According to r2SCAN-D4//ωB97X-D3(BJ), the gas-phase oxidative addition Pt(CH3)2(cod) + NH3 → PtH(CH3)2(NH2)(cod) (cod: 1,5-cyclooctadiene) (remark: the same calculation in ωB97M-V missed its lab check on transition metals' reaction enthalpies; the path may end in a higher isomer of the product) has an enthalpy change from reactants to products at 298 K of 117.3 kJ mol⁻¹.

According to ωB97M-V//PBE0-D3(BJ), the gas-phase reaction ZnH(iPr) → Zn + C3H8 (remark: not checked against measurements) has a reaction enthalpy change, ΔH_rxn (298 K) of -56.2 kJ mol⁻¹, a ΔG_r at 298 K and 1 bar of -87 kJ mol⁻¹, a ΔG_r at 500 K and 1 bar of -107 kJ mol⁻¹ and a ΔG_r at 700 K and 1 bar of -126 kJ mol⁻¹.

At the PBE0-D3(BJ)//ωB97X-D3(BJ) level, the TaCl₄ + SiCl₄ abstraction channel of the gas-phase TaCl₅ + SiCl₃ reaction (remark: the same calculation in ωB97M-V missed its lab check on transition metals' reaction enthalpies; strong spin-orbit coupling is left out) shows an enthalpy change from reactants to products at 298 K of -95.8 kJ mol⁻¹.

According to optB88-vdW//PBE0-D3(BJ), the gas-phase reaction Rh(EtCp)(chd) → Rh(chd) + EtCp (chd: 1,3-cyclohexadiene) (remark: not checked against measurements; a structure keeps a stray imaginary mode) has a molar enthalpy of reaction at 298 K of 425.1 kJ mol⁻¹.

At the PBE0-D3(BJ)//ωB97X-D3(BJ) level, the gas-phase protolysis MoOF4 + HN(CH3)2 → MoO(N(CH3)2)F3 + HF (remark: the same calculation in ωB97M-V missed its lab check on transition metals' reaction enthalpies) shows an enthalpy change from reactants to products at 298 K of -1.5 kJ mol⁻¹.

At the ωB97M(2)//PBE0-D3(BJ) level, the gas-phase reaction Si(NEt2)(OMe)3 → SiH(OMe)3 + EtN=CHMe (remark: not checked against measurements) shows a reaction enthalpy change, ΔH_rxn (298 K) of 145.7 kJ mol⁻¹.

According to r2SCAN-D4//PBE0-D3(BJ), the gas-phase reaction Zn(C2H5)Cl → Zn(C2H5) + Cl (remark: not checked against measurements) has a molar enthalpy of reaction at 298 K of 449.5 kJ mol⁻¹.

According to PBE0-D3(BJ)//ωB97X-D3(BJ), the gas-phase silylation Nb((CH3)3CN)(N(CH3)2)3 + SiH4 → Nb((CH3)3CN)(N(CH3)2)2(SiH3) + HN(CH3)2 (remark: not checked against measurements) has an enthalpy change from reactants to products at 298 K of 60.4 kJ mol⁻¹.